Simulation summary

Formula  Symmetry  Case  Method  Remark  Result
Ti2InZn  P4/mmm  -  DFT-r2SCAN  -  basal-plane ρλ 9.199 10⁻¹⁶ Ω m²; c-axis resistivity scaling figure of merit (ρ_0λ) 20.38 10⁻¹⁶ Ω m²
TaWV2Ge2  P4mm  -  DFT-r2SCAN  -  formation energy from the elements -0.20 eV/atom
Zr2PdSb3  P-4m2  (001)-plane biaxial strain: -1.5%  DFT-PBEsol  -  density of electronic states g(E) within roughly 0.2 eV on either side of the Fermi level 0.525 states/eV per atom; elastic strain energy 5.361 meV/atom; direction-averaged in-plane stress σ_ip (positive for tension) -2.749 GPa
YAu2Al3  P6/mmm  -  HSEsol  -  density of electronic states g(E) within roughly 0.2 eV on either side of the Fermi level 0.226 states/eV per atom
Ba2TiSnO6  Fm-3m  -  N12  -  highest zone-center phonon frequency of the computed cell 757.9 cm-1
magnesium metavanadate  C2/m  (001)-plane biaxial strain: +1.6%  DFT-r2SCAN  doubtful: this method may have relaxed the cell to another structure than the given one  elastic strain energy 0.938 meV/atom; direction-averaged in-plane stress σ_ip (positive for tension) 0.783 GPa
Ir2CuZn  P4mm  -  MACE-MPA-0 (machine-learned potential)  -  lowest q = 0 optical phonon frequency ν_opt (minus sign if imaginary) 105.6 cm-1
Hf2TaVS4Se4  C2/m  -  rVV10  -  VRH Poisson's ratio 0.233